Q: What does HSE give for an Ag interstitial defect in amorphous Te₀.₃₃₃₃O₀.₆₆₆₇ (mean value for the sites sampled) (remark: this method missed its lab check; a learned potential made the glass)?
A: The vertical defect level above E_v, charge state -1 to 0 is 0.61 eV and the vertical charge transition level below the CBM, charge -1 to 0 is 3.31 eV.